First-principles data

At the r2SCAN+rVV10 level, MoRb₂Se₄ in Pnma shows a change of the mean refractive index with pressure of 104.96 10⁻³ per GPa, a largest stress-optic coefficient of 84.32 per TPa, a largest acousto-optic figure of merit for longitudinal sound of 518.5 10⁻¹⁵ s³/kg and a largest Brillouin figure n⁷p²/ρv of 3674.9 10⁻⁹ m² s/kg.

According to the Bethe-Salpeter equation (on r2SCAN's bands), Rb2AgScF6 in Fm-3m has a binding energy of the lowest singlet exciton by the Bethe-Salpeter equation of 2.803 eV, a separation of the first bright exciton from the lowest singlet of 2183 meV, a total oscillator strength of the first bright exciton of 0.25 per nm³, a best-polarised oscillator strength of the first bright exciton of 0.2 per nm³ and a height of the lowest singlet exciton above the lowest triplet of 497.9 meV.

According to r2SCAN+D4, Ti₂Bi₂PoS₄ in P6̄m2 has a formation energy of -0.95 eV/atom.

According to DFT (r2SCAN), Na₅HP₂O₈ in Pmn2₁ has a hydrostatic piezoelectric coefficient of 19.4 pC/N, a least principal strain coefficient in a field along the polar axis of -27.0 pC/N, a largest piezoelectric shear coefficient of 63.5 pC/N and a largest coupling of a shear thickness vibration of 41.0 %.

At the r2SCAN+rVV10 level, Rb₂IO₆N in Pc shows an energy above competing phases of 25 meV/atom.

At the phonons alone in r2SCAN, at 300 K level, ZrGeSi in Cmcm shows a mean free path of electrons at 300 K of 15.2 nm.

At the r2SCAN with spin-orbit coupling, by independent particles and with the shift to HSE06's gap, at long wavelengths level, Ta₂Hg₃O₂F₈ in P1 (gap: HSE06, wavelength: 589, thickness: 500) shows a long-wave refractive index by independent particles with spin-orbit coupling of 2.12 and a long-wave birefringence by independent particles with spin-orbit coupling of 0.832.

According to r2SCAN+rVV10, TiCrLiS₄ in P2/m has a largest atomic moment of 2.63 μB, a magnetisation of 0.00 T and a lead of parallel spins over the best other order of -20 meV per magnetic atom.

At the r2SCAN+rVV10 level, SrLa3SnSe3 in Pm-3m shows a formation energy of -1.98 eV/atom.

At the isotropic Eliashberg theory in PBEsol level, LiRhBeGe in F-43m shows a superconducting temperature by isotropic Eliashberg theory of 10.5 K.

According to r2SCAN+rVV10, Ba₃H₂Cl₄ in P2₁/m has a magnetic moment of 0.00 μB/atom.

At the r2SCAN+rVV10 level, AgLiBr₂ in I4̄2d shows a density of 4.26 g/cm³, an energy above competing phases of 45 meV/atom and a cohesive energy of 2.98 eV/atom.

According to PET-MAD, anharmonic (SCPH), static frequency at 300 K (on a structure that the potential relaxed and DFT didn't), AcTlF₆ in R3̄ (temperature: 300) has a static frequency of the lowest optical mode at Γ at 300 K by SCPH in a learned potential of 87 cm⁻¹.

At the DFT (r2SCAN) level, PbSr₂ in P6₃/mmc shows a density of 5.69 g/cm³, an energy above competing phases of 43 meV/atom, a cohesive energy of 2.81 eV/atom and a states at Fermi level of 0.08 per eV per atom.

At the r2SCAN+rVV10 level, CdRb₂Cl₂F₂ in I4/mmm shows a lowest optical vibration at Γ of 57 cm⁻¹ and a highest vibration at Γ, with the longitudinal shift of 375 cm⁻¹.

At the r2SCAN+rVV10 with independent particles and HSE06's gap level, sulvanite-type copper tantalum telluride (gap: HSE06, wavelength: 1550, thickness: 500) shows a spread of the onset of absorption between polarisations of 0.00 eV, an absorption coefficient at 1550 nm of 0.00 per μm, a limiting solar efficiency of a film 500 nm thick of 12.1 % and an electronic permittivity by independent particles of 9.29.